Simulation summary

Within r2SCAN+rVV10, tricarbonyl(1,3-cyclohexadiene)ruthenium adsorbed on Si(100)-(2×1), with one Cl on each dimer atom (coverage 0.85 per nm², intact) is found to have a closest nonbonded contact between adsorbate Ru and surface Cl of 3.75 Å.

Within r2SCAN+rVV10, Ru(EtCp)2 adsorbed on Si0.5Ge0.5(100)-(2×1), with one Cl on each dimer atom (molecular adsorption, coverage 0.82 nm⁻²) (remark: the gap nearly closes, so it's sensitive to the cell and method; one random arrangement of the alloy) is found to have a closest nonbonded contact between adsorbate Ru and surface Cl of 3.82 Å and a largest-magnitude change in Ru-C bond length on adsorption (signed) of 0.013 Å.